DFT results

[scalar-relativistic Hartree-Fock] isolated neutral Ba–La atom pair, spin treatment: unrestricted, state: lowest found (remark: unlike r2SCAN's): excess of α over β electrons at an interatomic distance of 0.7 Å = 3, excess of α over β electrons at an interatomic distance of 0.8 Å = 5, excess of α over β electrons at an interatomic distance of 1.8 Å = 5, excess of α over β electrons at an interatomic distance of 2.6 Å = 3, excess of α over β electrons at an interatomic distance of 2.8 Å = 3
[scalar-relativistic MP2] isolated neutral Mg–Sr atom pair, spin treatment: unrestricted, state: lowest found (remark: unlike r2SCAN's): excess of α over β electrons at an interatomic distance of 0.7 Å = 2, excess of α over β electrons at an interatomic distance of 0.8 Å = 2, excess of α over β electrons at an interatomic distance of 0.9 Å = 2, excess of α over β electrons at an interatomic distance of 1 Å = 2, excess of α over β electrons at an interatomic distance of 2.6 Å = 0.00, excess of α over β electrons at an interatomic distance of 2.8 Å = 0.00
[scalar-relativistic r2SCAN] isolated neutral Ar–Ga atom pair, spin treatment: unrestricted, state: lowest found: excess of α over β electrons at an interatomic distance of 1.1 Å = 1, excess of α over β electrons at an interatomic distance of 1.2 Å = 1, excess of α over β electrons at an interatomic distance of 1.3 Å = 1, excess of α over β electrons at an interatomic distance of 1.4 Å = 1, excess of α over β electrons at an interatomic distance of 1.5 Å = 1, excess of α over β electrons at an interatomic distance of 1.6 Å = 1
[scalar-relativistic LDA] isolated neutral B–Cd atom pair, spin treatment: unrestricted, state: lowest found (remark: unlike r2SCAN's): excess of α over β electrons at an interatomic distance of 1.5 Å = 1, excess of α over β electrons at an interatomic distance of 1.6 Å = 1
[scalar-relativistic r2SCAN] isolated neutral Al–Hf atom pair, spin treatment: unrestricted, state: lowest found: excess of α over β electrons at an interatomic distance of 2 Å = 1
[scalar-relativistic LDA] an isolated pair of neutral K and Sc atoms, lowest electronic state found, spin-unrestricted (remark: unlike r2SCAN's): excess of α over β electrons at an interatomic distance of 0.25 Å = 0.00, excess of α over β electrons at an interatomic distance of 0.5 Å = 2
[scalar-relativistic r2SCAN] an isolated pair of neutral H and Bi atoms, lowest electronic state found, spin-unrestricted: excess of α over β electrons at an interatomic distance of 0.3 Å = 2, excess of α over β electrons at an interatomic distance of 0.35 Å = 2, excess of α over β electrons at an interatomic distance of 0.4 Å = 2, excess of α over β electrons at an interatomic distance of 0.45 Å = 2, excess of α over β electrons at an interatomic distance of 0.5 Å = 2, excess of α over β electrons at an interatomic distance of 0.6 Å = 2
[scalar-relativistic r2SCAN] isolated neutral Ni–I atom pair, spin treatment: unrestricted, state: lowest found: excess of α over β electrons at an interatomic distance of 0.8 Å = 1, excess of α over β electrons at an interatomic distance of 0.9 Å = 1, excess of α over β electrons at an interatomic distance of 1 Å = 1, excess of α over β electrons at an interatomic distance of 1.1 Å = 1, excess of α over β electrons at an interatomic distance of 1.2 Å = 1, excess of α over β electrons at an interatomic distance of 1.3 Å = 1